First-principles data

Calculations on the band of the N-C stretch of CH2 bonded to C and N (mixed with the N-C stretch of CH3 bonded to N; skeletal bend at Hf bonded to five N; 2 modes per cell) at the reacting site after the step N-H* + Hf(NEtMe)4 → N-Hf(NEtMe)3* + HNEtMe on (101)-oriented alpha-cristobalite SiO2 with 4.9 surface NH2 sites per nm² (1.6 nm² cell) with r2SCAN+rVV10 (remark: one of several forms of this termination; the product may have lower forms) yield a mean length of the stretching bonds of 1.453 Å, a Cartesian force constant between the bond's two atoms (along the bond) of 18.6 eV/Å² and a share of the named motion in the band of 27 %.
With ωB97M-V without VV10//ωB97X-D3(BJ), we obtain for gaseous IrOF4 (name: tetrafluorooxoiridium) a dipole moment of 0.87 D.
Calculations on the reaction MoOCl4 → MoOCl3* + Cl* at a full inhibitor layer of ethanol (bound by EtOH → C2H5O* + ½ H2; 5.9 per nm²) on bare (110) face of molybdenum (1.54 nm² cell) with optB88-vdW//r2SCAN+rVV10 (remark: not checked against measurements; a product has no bond to the surface, and might desorb; the inhibitors move aside, over an unknown barrier) yield a reaction energy (from the separated reactants to the adsorbed products) of -2.92 eV.
With r2SCAN+rVV10, we obtain for the band of the bend of OH bonded to two Al (the highest in wavenumber of 3 such; one mode per cell) at the reacting site after the step O-H* + Hf(OMe)4 → O-Hf(OMe)3* + MeOH on hydroxylated alpha-Al2O3 (0001) carrying 15.3 × 10¹⁴ bridging OH/cm² (1.4 nm² cell) (remark: such values missed their lab check in r2SCAN+rVV10; the product may have lower forms) a harmonic wavenumber of 1117 cm-1 and a harmonic wavenumber with D in place of H of 824 cm-1.
Calculations on H_i migration in MoN (space group No. 62) (at the highest saddle for diffusion along [010], H next to 1 N, host N displaced off the lattice sites) with DFT-r2SCAN yield a shortest H-N distance of 1.04 Å, a distance of H from the nearest ideal N site (a vacated one) of 0.73 Å and a length of H's hop of 1.69 Å.
With ωB97M-V//ωB97X-D3(BJ), we obtain for the gas-phase dissociative ionization e⁻ + MoCp(CO)2 → MoCp(CO) + CO⁺ + 2 e⁻ (remark: not checked against measurements; a ground state's spin is unsure) a thermochemical threshold energy at 0 K of 16.16 eV.
With rev-vdW-DF2, we obtain for the reaction CH3NH* → CH2NH* + H* on Si-terminated ZrSi2(021) (axes c < a < b) (remark: this method missed its lab check) an activation barrier from the adsorbed reactant of 1.40 eV.
Calculations on gaseous MnO2Cl (name: chlorodioxomanganese) with ωB97X-D3(BJ) (remark: a ground state's spin is unsure) yield a Hirshfeld charge on the Mn atom of 0.59 e, a Hirshfeld charge on each O atom of -0.22 e, a Hirshfeld charge on the Cl atom of -0.14 e, a Hirshfeld spin population on the Mn atom of 1.98, a Hirshfeld spin population on each O atom of -0.04 and a Hirshfeld spin population on the Cl atom of 0.10.
With CCSD(T)//PBE0-D3(BJ), we obtain for the gas-phase reaction Ga(NEtMe)3 + H2O → Ga(NEtMe)2(OH) + HNEtMe (remark: not checked against measurements) a reaction enthalpy at 298 K of -25.7 kJ/mol.
Calculations on AlN with dual cation substitution by Ca (4.17%) and Hf (4.17%) in the layered-hexagonal (h-BN-type) phase, layers held planar (stress-free, one quasi-random Al44Ca2Hf2N48 cell) with r2SCAN+rVV10 (remark: the same calculation in HSE06 missed its lab check) yield a calculated band gap (counting any defect levels) of 3.24 eV.
Calculations on an O atom (bonded to 1 In, 1 Ga and 1 Zn; 3.74 Å from the defect) at an O vacancy holding one H (charge +1; as H on metal; the missing O was bonded to 2 Ga and 2 Zn; nearest metals Zn at 1.6 Å, Zn at 2.2 Å, Ga at 2.3 Å, Ga at 2.6 Å and Ga at 3.5 Å) in a-InGaZnO4 model prepared by cooling at 3 K/ps with DFT-r2SCAN (remark: not checked against measurements; a learned potential made the glass; without the cell's charged background, about 0.2 eV higher per unit of positive charge; with the core hole its sign may differ) yield an initial-state O 1s binding-energy shift (relative to its element's mean in the defect-free film) of -0.02 eV and an initial-state O 1s binding-energy shift (relative to the same atom without the defect) of 0.00 eV.
With rev-vdW-DF2, we obtain for Cp ligand loss from Al(CH3CH(CH2)CH3)2(Cp)* to give Al(CH3CH(CH2)CH3)2* and adsorbed Cp on the Al/Sc-terminated (111) surface of Al3Sc (remark: this method puts whole depositions too far uphill) a reaction energy (each species adsorbed separately) of -1.20 eV.
Calculations on an O atom (bonded to 1 In, 1 Ga and 1 Zn; to 1 In, 2 Ga and 1 Zn without the defect; 2.09 Å from the defect) at interstitial H (charge +1; as a hydroxyl; nearest metals Zn at 2.4 Å, In at 2.6 Å, In at 2.6 Å, Ga at 2.9 Å and Ga at 3.0 Å) in amorphous In-Ga-Zn-O (In:Ga:Zn = 1:2:1) with DFT-r2SCAN (remark: not checked against measurements; a learned potential made the glass; without the cell's charged background, about 0.2 eV higher per unit of positive charge; with the core hole its sign may differ) yield an initial-state O 1s binding-energy shift (relative to its element's mean in the defect-free film) of -0.48 eV and an initial-state O 1s binding-energy shift (relative to the same atom without the defect) of -0.82 eV.
With r2SCAN-D4//ωB97X-D3(BJ), we obtain for the gas-phase dissociative ionization e⁻ + AlMe2(Me-amd) → AlMe2⁺ + Me-amd + 2 e⁻ (Me-amd: N,N'-dimethylacetamidinato) (remark: not checked against measurements) a thermochemical threshold energy at 0 K of 11.14 eV.
With DFT-r2SCAN, we obtain for an In atom (bonded to 5 O; 3.83 Å from the defect) at an O vacancy holding one H (charge +1; as H on metal; the missing O was bonded to 1 In and 3 Zn; nearest metals In at 2.0 Å, Zn at 2.1 Å, Zn at 2.2 Å, Zn at 2.7 Å and Zn at 3.2 Å) in amorphous In-Ga-Zn oxide (In:Ga:Zn = 3:1:1) (remark: not checked against measurements; a learned potential made the glass; without the cell's charged background, about 0.2 eV higher per unit of positive charge; with the core hole its sign may differ) an initial-state In 1s binding-energy shift (relative to its element's mean in the defect-free film) of 0.13 eV and an initial-state In 1s binding-energy shift (relative to the same atom without the defect) of -0.04 eV.
Calculations on CHNH* dissociation to CNH* + H* at the (111) surface of iridium with harmonic transition-state theory on r2SCAN+rVV10//rev-vdW-DF2 (remark: the same calculation in rev-vdW-DF2 missed its lab check on barriers) yield a log10 of the forward rate constant in s⁻¹ (200 °C) of 5.2, a log10 of the forward rate constant in s⁻¹ (300 °C) of 6.6, a log10 of the forward rate constant in s⁻¹ (400 °C) of 7.5 and a log10 of the backward rate constant in s⁻¹ (300 °C, per site at unit coverages) of 4.1.